Simulation summary

Task: estimate the r²SCAN result for interstitial C in monoclinic HfO2 (P21/c) (neutral) (remark: its structure depends on the supercell's size).
Answer: minimum carbon–oxygen separation r_min 1.38 Å, C–O stretching force constant for the nearest O atom 20.9 eV/Å², separation of carbon from its 2nd nearest neighbouring oxygen atom 2.14 Å, C–O stretching force constant for the 2nd nearest O atom -0.3 eV/Å², C–O distance (3rd nearest O atom) 2.16 Å and C–O stretching force constant for the 3rd nearest O atom -0.2 eV/Å²